lithium tin selenide LiSn₄Se₈ (#216) | r2SCAN+rVV10, quasi-harmonic to first order | mean αL (r²SCAN, 300–1000 K): 13.7 ×10⁻⁶ K⁻¹ | isochoric temperature derivative of pressure at 300 K from r2SCAN: 1.64 MPa/K | r2SCAN Grüneisen parameter γ at 300 K: 1.07 | mean linear thermal expansion coefficient at 300 K from r2SCAN: 12.9 ×10⁻⁶ K⁻¹